DFT (r2SCAN) predicts that Mg2Cd2HgSeTe4 (Cm) has a lowest optical phonon at the zone centre (negative if imaginary) of 20.96 cm⁻¹.